DFT (LDA) run on Cd5SSeTe3 (space group R3m, rhombohedral) (remark: doubtful: it includes the strain energy of another functional's geometry) finished: E_f = -0.31 eV per atom
DFT-PBEsol run on AlCoLiNb (space group P4/nmm, tetragonal) finished: V/N = 13.3 A^3/atom
DFT (r2SCAN) run on LaNiGa3 (space group I4mm), +1.5% uniaxial strain along [001] finished: mean density of states in a window of roughly ±0.2 eV centred on EF = 0.472 states/eV per atom, energy relative to the unstrained structure = 1.290 meV per atom, uniaxial normal stress (compression negative) = 1.484 GPa
LAK run on Ca3O6Sc2 (space group I4/mmm, tetragonal) finished: electron effective mass m* = 1.50 m_0
DFT (LDA) run on Pb3SnTe5Zn (space group R3m, rhombohedral) finished: E_f = -0.29 eV per atom
DFT-PBEsol run on alpha-silver gallate (space group R-3m, rhombohedral) finished: modulus of rigidity (Hill average) = 49.53 GPa, Young's modulus E in the Hill approximation = 134.4 GPa, elastic tensor component C11 = 245.1 GPa, elastic tensor component C12 = 89.96 GPa, elastic tensor component C13 = 84.17 GPa
DFT (r2SCAN) run on AgInMgNi (space group P-42m, tetragonal) finished: mean density of states in a window of roughly ±0.4 eV centred on EF = 0.382 states/eV per atom
AM05 run on NbO8Ru3 (space group C2/m, monoclinic), (001) biaxial strain, ε = +2% finished: mean density of states in a window of roughly ±0.4 eV centred on EF = 0.721 states/eV per atom
DFT-PBEsol run on BiBr6InK2 (space group R3, rhombohedral) finished: E_f = -1.27 eV per atom
hybrid DFT (HSE06) run on AgIn2Sb (space group Amm2, orthorhombic) finished: theoretical band gap = 0.00 eV
DFT (r2SCAN) run on O4SiW (space group I41md, tetragonal), I41md site ordering finished: V/N = 9.5 A^3/atom
PET-MAD-S 1.6 (machine-learned potential) run on CaAgAs2 (space group P4/nmm) (remark: doubtful: it relaxed to a cell whose proportions differ from the given one's by over 8%) finished: V/N = 21.5 A^3/atom